First-principles data

Calculations on SnZnPAs [Pmm2, No. 25] (+0.5% uniaxial strain along [010]) with PET-OMat-S (machine-learned potential) (remark: without LO-TO splitting) yield an ω_max(Γ) of 300 cm⁻¹.
Calculations on Hg₃S₂Se [C2, No. 5] with PET-OMAD-S+D3(BJ) (machine-learned potential) yield an incompressibility of 40 GPa.